Computed values

Calculations on (Mg, Mo)-codoped t-ZrO2 (P42/nmc) with dopants on 3.12% and 3.12% of cation sites, respectively (cell and ions relaxed to zero stress, single Zr30MgMoO64 SQS cell) with r²SCAN+rVV10 yield an effective coordination number of O of 3.2 and a mean bond length of O of 2.129 Å.